We ran HSE on a neutral Hg-on-S antisite defect (site 1 of 4) in HgZn₅S₄Se₂ (P1) (24-atom cell) and found that its calculated maximum gap around the Fermi energy is 0.875 eV and its calculated electronic gap between occupied and empty levels is 0.216 eV. We ran HSE on the (100) surface of MgAuCu2 (I4/mmm) (5.8 Å film) (remark: doubtful: the k-mesh, or the interpolation on it, may be too coarse) and found that its work function φ is 4.1 eV.